DFT results

Calculations on N on Si's site next to Zn on Si's site in diamond cubic Si in Fd-3m (charge 0, spin 1/2, about Cs symmetry, nucleus: Si with 4 Si at 2.35 to 2.36 Å, 3.84 Å from the atom with the most spin, mean of 2 alike) with r2SCAN on HSE06 geometries (remark: the isotropic part lacks core polarization) yield a ²⁹Si isotropic hyperfine coupling constant of -7.31 MHz and an anisotropic HF interaction constant b for ²⁹Si (defined by A∥ = a + 2b) of -2.50 MHz.